crystal & functional & remark & stretched Si-Br bond length in the TS geometry (bond breaking) [angstrom] & absolute value of the transition-state imaginary frequency, frozen slab [cm-1] & net adsorbate charge at the transition state from Bader analysis [e] & ZPE correction to Ea,fwd [eV] \\
\hline
the reaction SiH2Br* → SiH2* + Br* on Mo/Si-terminated tetragonal MoSi2(110) & rev-vdW-DF2 & - & 3.52 & 18 & -0.52 & -0.03 \\
dissociation of adsorbed SiBr3CH3 into SiBr2CH3* and Br* on Si-terminated TaSi2(10-12) & rev-vdW-DF2 & - & 2.42 & 60 & -0.18 & -0.03 \\
dissociation of adsorbed SiHBr3 into adsorbed SiHBr2 and Br on Mo(110) & rev-vdW-DF2 & it probably has a faster way to split & 2.35 & 31 & -0.31 & -0.02 \\
Br transfer from adsorbed SiBrCl to the Si/Ti-terminated C54-TiSi2(131) surface (unit cell with a < b < c) to give SiCl* and Br* & rev-vdW-DF2 & further bonds break past the saddle & 2.66 & 17 & -0.81 & 0.00 \\